We ran r2SCAN, averaged at 300 K on Li3YN2 [P-3m1] and found that its ⟨m_h*⟩ is 0.92 m_0. When delta-CdI2O6 is calculated with r2SCAN+D4, the calculated minimum direct band gap is 3.89 eV. When AsMg3Sb [R-3] is calculated with r2SCAN meta-GGA, the volume is 25.1 Å³/atom. We ran r2SCAN+rVV10 on BCsS2 [I4/mcm] and found that its lowest zone-center optical phonon frequency is 24 cm⁻¹ and its highest Γ-point phonon frequency including LO–TO splitting is 1361 cm⁻¹. We ran HSE06 hybrid DFT on ClInO [Pmmn] and found that its calculated minimum direct band gap is 4.29 eV. We ran r2SCAN+rVV10 on stillwellite-type BO5PSr (remark: without LO-TO splitting) and found that its highest Γ-point phonon frequency is 1214 cm⁻¹. We ran r2SCAN+rVV10 on BaBi4CaMg4 [P2/m] and found that its volume is 31.8 Å³/atom. We ran r2SCAN meta-GGA on YRh2Zn3 [Imma] (no spin) and found that its ΔE_f is -0.58 eV atom⁻¹. We ran r2SCAN meta-GGA on Bi2O6PdZn [C2/c] and found that its ε(0) is 39.5. When CsH3Se10Si4 [R3] is calculated with r2SCAN+rVV10, the mean refractive index change per unit pressure is 111.67 10⁻³ per GPa, the largest stress-optical coefficient is 62 per TPa, the maximum acousto-optic figure of merit M_2 for longitudinal waves is 253.2 10⁻¹⁵ s³/kg and the maximum n⁷p²/(ρv) for Brillouin scattering is 1628.1 10⁻⁹ m² s/kg. We ran r2SCAN meta-GGA on As2Ge3Pt4Se3 [R3] and found that its ΔE_f is -0.60 eV atom⁻¹. We ran r2SCAN meta-GGA on Br2Sb2Zn [R-3m] and found that its calculated Kane energy at the minimum direct band gap is 1.11 eV and its calculated absorption onset offset E_onset − E_g is 1.00 eV.